First-principles data

Crystal; Space group; Case; Method; Remark; Result
Al₂Zr₆P; P6̄2m; (101̄0)-oriented surface, 19.5 Å film; PBEsol; -; surface energy 1.96 J/m²
PtRh5Al6; Cmmm; -; GAM; -; density of states within about 0.4 eV of the Fermi level 0.340 states/eV per atom
Na₃B₂₀; Cmmm; neutral B vacancy defect (site 4 of 6), 46-atom cell; r2SCAN; -; density of states within about 0.4 eV of the Fermi level 0.064 states/eV per atom
CaIn3Bi2; C2/c; (001) surface, 17.9 Å film; r2SCAN; doubtful: the cells may differ in a second way, such as a distortion that only some of them made, so their differences needn't come from the stated change; density of states within about 0.2 eV of the Fermi level 0.419 states/eV per atom
MgLiKO₂; C2/m; -; HSE06; -; formation energy -1.98 eV per atom
Pt₃CaP; C2/m; neutral Pt vacancy defect (9-fold site), 30-atom cell, from the pure elements; r2SCAN+SOC; doubtful: it includes the strain energy of another functional's geometry; formation energy 0.83 eV
Ti₄NO; I4₁md; (110)-oriented surface, 12.3 Å film; r2SCAN; -; calculated band gap 0.00 eV
In₆PSb₅; C2/m; (110)-oriented surface, 7.9 Å film; SG4; doubtful: it includes the strain energy of another functional's geometry; surface energy 0.33 J/m²
CsRb4Br5; I4/mmm; (100) surface, 9.8 Å film; optB88-vdW; -; calculated smallest direct gap 3.534 eV
VTi₂Si₂Ge; Cmmm; -; PET-OMat-S (machine-learned potential); -; volume 14.6 Å³ per atom
U₃LaAs₄; Pm3̄m; -; r2SCAN; -; formation energy -1.31 eV per atom
HfSnS2Te2; P3m1; neutral Te-on-S antisite (site 1 of 4), 36-atom cell, from the pure elements; rev-vdW-DF2; doubtful: it includes the strain energy of another functional's geometry; formation energy 1.18 eV